MnAu2Ga (Fm-3m) | r2SCAN meta-GGA | ΔEf -0.23 eV per atom